First-principles data

| formula | space group | system | theory | remark | result |
|---|---|---|---|---|---|
| cubic ZrN | Fm-3m, cubic | free-standing (100) slab, 2.98 nm thick,, 13 atomic layers | PBEsol on rescaled r2SCAN geometries | this method missed its lab check on elements' work functions | workfunction ϕ 2.36 eV |
| IrAl | Pm-3m | free-standing 5.08 nm thick (110) film, 24 atomic layers | RPBE on rescaled r2SCAN geometries | this method missed its lab check on elements' work functions | workfunction ϕ 4.91 eV |
| TiSi2 | Cmcm | free-standing 0.8 nm thick (110) film, 14 atomic layers, both faces Si-terminated and cut 0.40 Å above the next Si layer | RPBE on rescaled r2SCAN geometries | this method missed its lab check on elements' work functions | workfunction ϕ 4.98 eV |
| Al-terminated Ni2Al3(10-11) slab with adsorbed Me-amd | - | 1.93 nm² cell, Me-amd: N,N'-dimethylacetamidinate | rev-vdW-DF2 | - | φ (coverage 2.1 nm⁻²) 2.22 eV; mean net charge per adsorbate from Bader analysis, coverage 2.1 per nm² -1.01 e; φ (coverage 2.6 nm⁻²) 2.05 eV; mean net charge per adsorbate from Bader analysis, coverage 2.6 per nm² -1.01 e; φ (coverage 3.1 nm⁻²) 1.89 eV; mean net charge per adsorbate from Bader analysis, coverage 3.1 per nm² -1.01 e |